First-principles data

When triethylaluminium adsorbed on a full inhibitor layer of (dimethylamino)trimethylsilane (bound by SiMe3(NMe2) → SiC5H14N* + ½ H2; 1.9 per nm²), less one molecule per cell, on clean Ru(0001) (1.57 nm² surface unit cell) is calculated with r²SCAN+rVV10, the minimum interatomic distance between Al of the adsorbed molecule and Ru of the substrate surface is 2.51 angstrom, the height of the precursor's Al relative to the undisturbed layer's topmost non-H atom is -2.6 angstrom and the net charge of the adsorbed molecule by Bader charge analysis is 0.39 e.